Calculated properties

ordered HfS₀.₅SeTe₀.₅ (P3m1, #156), +1.5% uniaxial strain parallel to [112̄0] | HSE06+D3(BJ) | computed VBM–CBM gap: 0.00 eV
ordered LaSc₂In₁.₅Ga₁.₅ (I4/mmm, #139) | WC | computed VBM–CBM gap: 0.00 eV
CdNbPt₂ (P4/mmm, #123) | PBEsol+DMFT | computed VBM–CBM gap: 0.00 eV
ordered In₀.₂₅Ga₀.₅Al₀.₂₅As (P4̄2m, #111) | HSE12 | computed VBM–CBM gap: 1.55 eV
CaPd3Au2 (Cmmm) | HSE | computed VBM–CBM gap: 0.00 eV
ordered Mg₀.₅Zn₀.₅SiSb₁.₅P₀.₅ (P1, #1), +1.6% uniaxial strain parallel to [001] | TASK | computed VBM–CBM gap: 1.44 eV
B₄N₃As (P3m1, #156), biaxially strained by -1.2% in the (0001) plane | v2-sregTM | computed VBM–CBM gap: 0.00 eV
Ca₄YScSe₆ (C2/m, #12) | HSEsol | computed VBM–CBM gap: 0.00 eV
BaIrF₆ (R3̄m, #166), biaxially strained by +1.5% in the (112̄0) plane | HSE | computed VBM–CBM gap: 2.05 eV
CaPdN (P4₂/mmc, #131), fixed CaNiN cell | r²SCAN | computed VBM–CBM gap: 0.00 eV
Ag₂HgCl₂Br₂ (C2, #5), +3.38% shear deformation between [001] and [010] | GFN1-xTB (tight binding) | computed VBM–CBM gap: 3.03 eV
ordered NdRuGe₀.₅Si₀.₅ (P4mm, #99), pressure: 4 GPa | HSEsol | computed VBM–CBM gap: 0.00 eV
PbCdSnS₃ (P3m1, #156), biaxially strained by -1.5% in the (0001) plane | MS2 | computed VBM–CBM gap: 0.32 eV
NaAuF4 (I4/mcm) | HSE | computed VBM–CBM gap: 4.45 eV
Ni2AlSi2 (P-3m1) | PBEsol+DMFT | computed VBM–CBM gap: 0.00 eV
SrThI₆ (R3̄, #148) | HSE | computed VBM–CBM gap: 4.14 eV
TaMoRu₃Ag₃ (P6̄m2, #187), fixed TaMoRu₃Pt₃ cell | BLYP | computed VBM–CBM gap: 0.00 eV
HfTiSi2O8 (C222), -2.25% uniaxial strain along [010], other dimensions held | BLYP | computed VBM–CBM gap: 2.47 eV
ordered InAl₀.₅Ga₀.₅Se₃ (P1, #1), pressure: 8 GPa | r2SCANh | computed VBM–CBM gap: 2.11 eV
SrCr₂C₂ (I4/mmm, #139), biaxially strained by -0.5% in the (001) plane | HSE | computed VBM–CBM gap: 0.00 eV
NiRhAl₂ (P3m1, #156) | HSE12+SOC | computed VBM–CBM gap: 0.00 eV
Sb₄Se₂S (R3̄m, #166), pressure: 1.5 GPa | HSE06+D3(BJ) | computed VBM–CBM gap: 0.00 eV
InTaO₄ (Cmmm, #65) | HSE | computed VBM–CBM gap: 4.09 eV
FeCo₂AlC (P4/mmm, #123), biaxially strained by +1% in the (100) plane | WC | computed VBM–CBM gap: 0.00 eV